- PbFr2S3 (C2/m): r2SCAN+rVV10 ΔHf -0.90 eV/atom
- SnMgAsP (Cc): r2SCAN+rVV10 elastic constant C11 98.9 GPa, elastic constant C12 30.6 GPa, elastic constant C13 49.2 GPa, elastic constant C22 98.8 GPa, elastic constant C23 49.1 GPa, elastic constant C33 79.8 GPa
- Sn2Ga2In (P4/mbm): r²SCAN ⟨q_Bader⟩(In) 0.16 e, ⟨q_Bader⟩(Ga) 0.00 e, ⟨q_Bader⟩(Sn) -0.08 e
- YbSb2S4 (Pnma): r²SCAN (remark: metallic, and in good metals electrons carry most of the heat) B/G 1.63, longitudinal speed of sound 3.16 km/s, vt 1.84 km/s, vm 2.04 km/s, θD 210 K, κph,min 0.45 W m-1 K-1
- BaSc2O7B2 (R32): r2SCAN with spin–orbit coupling SOC-induced valence-band spin splitting 0.00 meV, conduction-electron spin splitting 0.00 meV
- RbLaTiO4 (P4/nmm): r²SCAN ΔHf -3.23 eV/atom
- CdNa3Rb3Br8 (R-3m): r2SCAN with spin–orbit coupling SOC-induced valence-band spin splitting 0.00 meV, coefficient α of the SOC-induced valence-band spin splitting 0.00 eV Å, conduction-electron spin splitting 0.00 meV, k-linear conduction-band spin-splitting coefficient 0.00 eV Å
- CsHoMnCl6 (P312): r2SCAN+U+rVV10 in-plane (ab) electron effective mass 4.4 m0, electron effective mass along [001] 22 m0
- YMnInS3 (Cmcm): HSE06 theoretical energy gap 2.39 eV
- MoCl3 (P-31c): r2SCAN+U+rVV10 electron effective mass for density of states calculations 21 m0, conduction band effective density of states Nc at 300 K 2.4e+21 per cm³, separation between the lowest conduction band and the next one of the same spin 0.00 eV, hole effective mass 5.7 m0, hole density-of-states effective mass 12 m0, hole effective density of states (Nv) at 300 K 1.1e+21 per cm³
- NiSr (R-3m): r2SCAN+rVV10 N(EF) 0.44 per eV per atom
- Ag4BaS3 (Cmcm): r2SCAN shifted to the HSE06 gap long-wavelength refractive index 2.77, ε∞ 7.67, real part of the complex refractive index at 589 nm 2.95, long-wavelength refractive-index anisotropy 0.139, optical anisotropy Δn (589 nm) 0.273, optical absorption edge at 1 μm⁻¹ (direct transitions only) 1.15 eV
- Ta3C2 (R-3m): r²SCAN ⟨q_Bader⟩(Ta) 1.33 e, ⟨q_Bader⟩(C) -1.99 e
- CoBiSe (Pmn21): r²SCAN N(EF) 0.18 per eV per atom
- In3Rh4La2 (Cmce): r²SCAN average imaginary part of the interband relative permittivity (800–2500 nm) 42
- Au2Ag9La3 (Immm): r²SCAN volume-normalized absorption cross section of a small nanosphere in water (400–700 nm) 30 μm²/μm³, volume-normalized absorption cross section of a small nanosphere in water (700–1350 nm) 5.3 μm²/μm³